Simulation summary

Task: estimate the DFT-LDA result for monoclinic ordered Sb2S1.5Te1.5 in C2/m (remark: doubtful: it includes the strain energy of another functional's geometry).
Answer: formation enthalpy -0.17 eV atom⁻¹